Simulation summary

r2SCAN predicts that SiGe (space group I-4m2) (at 2 GPa) has an electronic density of states near the Fermi level (within about 0.2 eV) of 0.332 states/eV per atom, a mean Fermi speed of 13.80 10⁵ m/s and an enthalpy relative to the wurtzite phase of 362.9 meV per atom.
SCAN gives trigonal Co2NiSi4Ti2 (space group P3m1, #156) an electronic density of states near the Fermi level (within about 0.2 eV) of 0.474 states/eV per atom.
PBE0 gives orthorhombic AuClILi (space group Pmm2, #25) a calculated band gap E_g of 3.04 eV.
PBE gives rhombohedral AlInS3 (space group R-3c, #167) an average volume per atom of 19.8 A^3/atom.
MACE-MPA-0 (machine-learned potential) gives Sr2ZrSnO6 (space group I4/m) (+1.6% uniaxial strain along [001]) an elastic strain energy of 2.682 meV per atom and a uniaxial stress σ (positive in tension) of 3.749 GPa.
PET-MAD-S 1.6 (machine-learned potential) gives monoclinic ordered Ge0.5Si0.5O2 (space group P21, #4) ((001) biaxial strain, ε = +2%) an elastic strain energy of 1.759 meV per atom and a direction-averaged in-plane stress σ_ip (positive for tension) of 0.983 GPa.
r2SCAN gives monoclinic ordered TiSi0.5Ge1.5 (space group C2, #5) (uniaxially strained by +0.5% along [001]) a longest Ge–X distance (X = first-shell neighbor) of 2.877 angstrom and an average strain perpendicular to the loading direction of -0.116 %.
PBEsol gives hexagonal Al6BaHfNi4 (space group P6/mmm, #191) (-3% uniaxial deformation along [1-100], cell otherwise fixed) a ⟨d_NN⟩ of 2.529 angstrom, a shortest Ni nearest-neighbour distance of 2.421 angstrom and a longest Ni–X distance (X = first-shell neighbor) of 2.563 angstrom.